Simulation summary

We ran HSE06 on UCs4Ge8O20 in P2_1/c and found that its calculated band gap is 2.40 eV.
When Eu2VO4(SO4) in I-4m2 is calculated with r2SCAN, the energy of formation is -2.73 eV per atom.
When the cerium iron sulfide Ce8FeS17 in C2/m is calculated with r2SCAN, the energy above hull is 39 meV/atom, the cohesive energy is 5.26 eV/atom and the density is 4.85 g/cm³.
We ran r2SCAN+rVV10 on the cesium sodium mercury chloride Cs3NaHg2Cl8 in P-3m1 and found that its calculated least direct gap is 3.30 eV and its calculated band gap with spin-orbit coupling is 3.25 eV.